Q: What does LAK on r²SCAN geometries give for a Zn atom (bonded to 4 O; 3.60 Å from the defect) at interstitial H (charge -1; as H on metal; nearest metals Zn at 1.7 Å, Zn at 1.8 Å, Zn at 2.4 Å, Zn at 2.6 Å and Zn at 2.6 Å) in amorphous oxide with a metal composition of In:Ga:Zn = 1:1:4 (remark: such values missed their lab check; a learned potential made the glass; usually not the lowest form at this charge)?
A: The electric quadrupole interaction constant C_Q(⁶⁷Zn) is 12.1 MHz.

Task: estimate the PBEsol (partly with r²SCAN force constants) + T-matrix and Boltzmann transport result for Te on Sb's site in zinc-blende GaSb in F-43m (charge +1, no free-carrier scattering, 1e20 defects/cm³) (remark: the same calculation in r2SCAN missed its lab check on dopants that give free carriers; the defect's scattering is probably a little low; the host's gap nearly or wholly closes in this functional).
Answer: average inverse phonon lifetime due to defects at 0.5 THz 0.0080 ns⁻¹, average inverse phonon lifetime due to defects at 1 THz 0.33 ns⁻¹, average inverse phonon lifetime due to defects at 1.5 THz 6.3 ns⁻¹, average inverse phonon lifetime due to defects at 2 THz 3.7 ns⁻¹ and average inverse phonon lifetime due to defects at 3 THz 4.3 ns⁻¹

Task: estimate the HSE06 + Boltzmann transport with a constant mean free path result for Au4Ca3 in R-3 (r2SCAN-relaxed structure) (remark: the same calculation in r2SCAN missed its lab check).
Answer: n_H(295 K) from the magnitude of the mean Hall coefficient 3.40 ×10²² cm⁻³ and Hall mobility μ_H at 295 K per nanometer of mean free path 0.788 cm² V⁻¹ s⁻¹

Task: estimate the RPBE on r²SCAN+rVV10 geometries result for a shorted capacitor of tetragonal (P4mm) KNbO3 (001) between NiO2-ended LaNiO3(001) electrodes (17 cation planes thick, ending in KO, cubic perovskite LaNiO3 strained to fit the film, abrupt single-domain model) (remark: not checked against measurements; sensitive to spin; carriers spilled into the film in r2SCAN+rVV10, so barriers and fields reflect a pinned band edge, not the interface).
Answer: out-of-plane electric field E_z inside the film (negative if antiparallel to P) -2.0 MV/cm